DFT results

| Formula | Case | Theory | HOMO energy relative to the vacuum level on the atom's side [eV] | ε_LUMO relative to E_vac on the atom's side [eV] |
|---|---|---|---|---|
| one Sc adatom on free-standing monolayer 1T-PtSe2 with one Pt vacancy | where it lands from above, in a periodic sheet of 47 atoms | r2SCAN+rVV10 | -5.66 | -5.58 |